wurtzite AlN (P63mc), Sn on Al's site, charge 0, spin 1/2, about Cs symmetry
functional: DD-PBE0 on HSE06 geometries
remark: this charge is never the stable one
sum of Al atomic spin populations: 0.14 electrons
sum of N atomic spin populations: 0.60 electrons
sum of Sn atomic spin populations: 0.26 electrons